First-principles data

compound	case	method	result
gaseous W(BCl2O)ClF4	-	ωB97X-D3(BJ)	dipole moment 1.62 D
gaseous Er2(C2H12B2N)6 (C2H12B2N has SMILES [BH3-][N+]([BH3-])(C)C)	from the crystal with space group Pna21, 4 formula units per primitive cell, an ordered model of a disordered crystal	rev-vdW-DF2	dipole moment 0.00 D; mean Er-B bond length 2.700 Å
gaseous Pr(C13H23)3 (C13H23 has SMILES C=C(C=C([CH2-])C(C)(C)C)C(C)(C)C)	from the P-1 crystal, 2 f.u. per primitive cell	rev-vdW-DF2	dipole moment 0.04 D; mean Pr-C bond length 2.859 Å
gaseous ZnC11H23NO, the monomer of Zn2(C9H18NO)2(Et)2 (C9H18NO has SMILES CC1(C)CCCC(C)(C)N1[O-])	from the crystal with space group P-1, 1 formula unit per primitive cell, an ordered model of a disordered crystal	rev-vdW-DF2	dipole moment 1.44 D; harmonic wavenumber of the lowest-frequency vibrational mode 14 1/cm
gaseous Ru(HCOO)(MeCp)	-	ωB97X-D3(BJ)	dipole moment 1.98 D
gaseous WCl4I2	-	ωB97X-D3(BJ)	dipole moment 0.00 D
gaseous Te(NHMe)(NEtMe)	name: (ethylmethylamido)(methylamido)tellurium	ωB97M-V without VV10//ωB97X-D3(BJ)	dipole moment 1.67 D
gaseous Ti(CH3O)4	-	ωB97X-D3(BJ)	dipole moment 0.03 D
gaseous VH(N(CH3)2)3	-	ωB97X-D3(BJ)	dipole moment 2.01 D
gaseous SbCl2(OiPr)	name: dichloro(isopropoxo)antimony	ωB97M-V without VV10//ωB97X-D3(BJ)	dipole moment 1.56 D
gaseous C12H28GeN2O2Se (SMILES CC1(C)C[N+](C)(C)[Ge-]2([Se-])([O]1)[O]C(C)(C)C[N+]2(C)C)	from the P21/c crystal, 4 f.u. per primitive cell	rev-vdW-DF2	dipole moment 4.62 D; mean Ge-Se bond length 2.250 Å; mean Ge-O bond length 1.839 Å; mean Ge-N bond length 2.215 Å
gaseous Sb(N(CH3)2)2(C2H5)	-	ωB97X-D3(BJ)	dipole moment 0.64 D
gaseous VCl3(NiPr2)	name: trichloro(diisopropylamido)vanadium	ωB97M-V without VV10//ωB97X-D3(BJ)	dipole moment 5.24 D
gaseous Ni(N(CH3)2)(tmeda)Cl	tmeda: tetramethylethylenediamine	ωB97X-D3(BJ)	dipole moment 7.44 D
gaseous Ru(C2H5)(OH)(CO)2	-	ωB97X-D3(BJ)	dipole moment 1.57 D
gaseous RhH(Me-amd)Br(CO)	Me-amd: N,N'-dimethylacetamidinate	ωB97X-D3(BJ)	dipole moment 6.73 D
gaseous Cu(N(CH3)2)(P(CH3)3)	-	ωB97X-D3(BJ)	dipole moment 7.28 D
gaseous Ti(iPr-amd)2Cl2	from the crystal with space group P21/c, 8 formula units per primitive cell, hypothetical packing copied from the Zr analogue	rev-vdW-DF2	dipole moment 5.57 D; mean Ti-Cl bond length 2.284 Å; mean Ti-N bond length 2.100 Å
gaseous Hf(SiCl3)I3	-	ωB97X-D3(BJ)	dipole moment 0.79 D
gaseous Fe(C10H14O2)(CO)3 (C10H14O2 has SMILES CC(=O)OC1=CCC(C)(C)C=C1)	from the P21/c crystal, 4 f.u. per primitive cell	rev-vdW-DF2	dipole moment 2.76 D; mean Fe-C bond length 1.948 Å
gaseous WCl5(NEt2)	name: pentachloro(diethylamido)tungsten	ωB97M-V without VV10//ωB97X-D3(BJ)	dipole moment 6.15 D
isolated neutral Lu–Hg diatomic system	lowest state identified, negative values mean the mercury end is negative	scalar-relativistic r²SCAN	electric dipole moment μ(r = 0.45 Å) -1.45 D; electric dipole moment μ(r = 0.5 Å) -1.27 D; electric dipole moment μ(r = 0.6 Å) -4.39 D; electric dipole moment μ(r = 0.7 Å) -5.49 D; electric dipole moment μ(r = 0.8 Å) -6.08 D; electric dipole moment μ(r = 0.9 Å) -5.78 D
gaseous PtH(GeH3)(CH3)2(cod)	cod: 1,5-cyclooctadiene	ωB97X-D3(BJ)	dipole moment 4.43 D
gaseous CH3B(CH3)PH2	-	ωB97X-D3(BJ)	dipole moment 1.31 D